Pb3Bi in Pmm2 by r2SCAN meta-GGA → theoretical band gap 0.0 eV
ZnNa₂Po₂ in Ibam by r2SCAN+rVV10 → theoretical band gap 1.4 eV
CeRbCs₂Cl₆ in Fm3̄m by r2SCAN meta-GGA → theoretical band gap 1.2 eV
BaPo in Fm-3m by HSE06 hybrid DFT → theoretical band gap 2.1 eV
NiCaO₃ in Pnma by r2SCAN+U → theoretical band gap 1.9 eV
Nb7B4C4 in Immm by GGA-PBE → theoretical band gap 0.0 eV
ZrCs₂Cl₄F₂ in C2/m by HSE06 hybrid DFT → theoretical band gap 5.1 eV
Lu₂Po₂S in R3̄m by HSE06+D3 → theoretical band gap 0.0 eV
LiSmSe2 in I41/amd by HSE06 hybrid DFT (remark: 4f levels left out) → theoretical band gap 2.3 eV
Cu₈B₂₄S₁₃ in P1 by r2SCANh → theoretical band gap 1.0 eV
Ta₃CP in P6₃mc by r2SCAN meta-GGA → theoretical band gap 0.0 eV
KLi6AsSe2 in R-3m, start: r²SCAN by GW (G0W0 from r2SCAN) → theoretical band gap 3.3 eV
Be₂Fe₃Nb₃B in P6̄2m by r2SCAN meta-GGA → theoretical band gap 0.0 eV
Ni₃O₄ in Imma by r2SCAN+U+rVV10 → theoretical band gap 0.0 eV
HfK₂I₆ in I4/m by DD-r2SCANH with spin-orbit coupling → theoretical band gap 3.6 eV
SrB6O4N4 in C2 by r2SCAN meta-GGA → theoretical band gap 4.4 eV
TmRb₃S₃ in C2/m by HSE06 hybrid DFT (remark: 4f levels left out) → theoretical band gap 3.5 eV
ordered Mg₀.₅Zn₀.₅F₂ in I4₁/a by HSE06 hybrid DFT → theoretical band gap 7.4 eV
TiFe₂O₅ in C2/c by PBE+U → theoretical band gap 1.9 eV; vs observed: TiFe2O5 (Cmcm): band gap = 2.2 eV (n-type)
TmBO₃ in Ama2 by r2SCAN meta-GGA (remark: 4f levels left out) → theoretical band gap 5.2 eV
PbK₂Cl₆ in Fm3̄m, start: r²SCAN by GW (G0W0 from r2SCAN) → theoretical band gap 3.4 eV
NbCuCs₂Se₄ in Fddd by HSE06 hybrid DFT → theoretical band gap 2.2 eV
IrAsTe in Pmn21 by HSE06 hybrid DFT → theoretical band gap 0.7 eV
Al₂Nb in I4₁/amd by r2SCAN meta-GGA → theoretical band gap 0.0 eV